Computed values

crystal, symmetry, method, CBM effective mass [m₀]
BaPtTeO6, P312, r²SCAN, 1.49
Cu2InAlS2TeSe, P1, GGA-PBEsol, 0.10